DFT results

C4H8N12Se6 [P2_1/c, No. 14] | HSEsol+SOC | calculated Eg (direct) 0.248 eV
Ge3Cl2Br4 [P-3m1], +2.4% biaxial strain in the (0001) plane | B3PW91 | calculated Eg (direct) 3.532 eV